Calculated properties

| formula | space group | method | result |
|---|---|---|---|
| C₁₆H₁₇N | P2₁ | r2SCAN+rVV10 | elastic constant (C44) 3.4 GPa; elastic constant (C55) 5.6 GPa; elastic constant (C66) 6.4 GPa; elastic constant (C15) 0.8 GPa; elastic constant (C25) 2.0 GPa; elastic constant (C35) -3.8 GPa |
| CoPdZn₂ | P4/mmm | r2SCAN meta-GGA | site moments (Co) 1.65 μB |